First-principles data

Formula  Symmetry  Method  Result
MnCaNaO4  #63  r²SCAN+U  a-axis electron effective mass 1.6 m_e
Ce(HCO2)3  #160  r²SCAN+U  electron m* (∥ c) 23 m_e
CuCs2Br5  #107  r²SCAN+rVV10  m_e* (∥ ab) 3.5 m_e
AmNa3Br6  #146  r²SCAN+rVV10  m_e* (∥ ab) 40 m_e